r2SCAN predicts that the (110) surface plane of intermetallic ScAuAgGa (F-43m) (9.2-Å-thick slab) has a surface formation energy of 1.0 J/m². PET-MAD-S 1.6+D3(BJ) (machine-learned potential) gives the (100) surface plane of RaAg$_2$SiSe$_4$ (I222) (10.3-Å-thick slab) (remark: doubtful) a surface formation energy of 0.5 J/m².